Simulation summary

With optB88-vdW//rev-vdW-DF2, we obtain for the deposition of solid W from one WF6(g) and 2 (CH3)2NNH2(g), releasing 2 CH3NCH2(g), N2(g) and 6 HF(g) (remark: this method missed its lab check, putting depositions too far uphill) a reaction energy (electronic) of 4.13 eV, a reaction free energy at 200 °C with each gas at 1 bar of -0.55 eV, a reaction free energy at 300 °C with each gas at 1 bar of -1.43 eV and a reaction free energy at 400 °C with each gas at 1 bar of -2.32 eV.
With RPBE//rev-vdW-DF2, we obtain for the reaction Cu(P(CH3)3)Cp(g) + 7/20 H2O(g) → Cu(s) + 19/20 CpH(g) + P(CH3)3(g) + 1/10 CO2(g) + 3/20 CO(g) (remark: this method missed its lab check, putting depositions too far uphill) a reaction energy (electronic) of -0.08 eV, a reaction free energy at 200 °C with each gas at 1 bar of -0.68 eV, a reaction free energy at 300 °C with each gas at 1 bar of -0.78 eV and a reaction free energy at 400 °C with each gas at 1 bar of -0.89 eV.